DFT results

Q: What does DFT-PBEsol give for a two-dimensional crystal of NiO (-0.75% biaxial strain in its plane)?
A: The magnetic moment is 0.52 Bohr magnetons per atom.

Task: estimate the DFT (r2SCAN) result for ordered Sn0.75Si0.25 (space group #115) (+1.6% uniaxial strain along [110]).
Answer: mean transverse strain ε_trans -0.486 %

Task: estimate the DFT-PBE result for C3GeSi6 (space group #160).
Answer: cell volume per atom 14.4 Å^3/atom

Q: What does DFT-PBE give for ordered PbZr0.5Hf0.5O3 (space group #123)?
A: The cell volume per atom is 14.5 Å^3/atom.

Task: estimate the PBE+D3(BJ) result for MoReS4 (space group #8) (-1.2% uniaxial strain along [010]).
Answer: density of states within about 0.2 eV of the Fermi energy 0.424 states/eV per atom, strain energy 1.288 meV atom⁻¹ and σ_uniaxial (tensile > 0) -2.064 GPa

Task: estimate the DFT (r2SCAN) result for ordered CdS0.5Se0.5 (space group #8).
Answer: electron effective mass m* 0.12 m₀

Task: estimate the DFT (LDA) result for Ag2CuSn (space group P3m1) (at 7.5 GPa).
Answer: cell volume per atom 16.1 Å^3/atom

Task: estimate the PET-OMat-S (machine-learned potential) result for YCd3 (space group #225) (at 2 GPa) (remark: without LO-TO splitting).
Answer: maximum zone-center phonon frequency (no LO-TO splitting) 157 cm⁻¹